Task: estimate the DFT-r2SCAN result for beta-CoAl (at 3 GPa).
Answer: volume 11 Å³/atom